Calculated properties

Calculations on a zinc-on-gallium substitution ($\mathrm{Zn_{Ga}}$) in rhombohedral Na$_3$GaF$_6$ (R$\bar{3}$) (1 in 4) with PET-OMat-S (machine-learned potential) yield a substitution energy of 3.41 eV.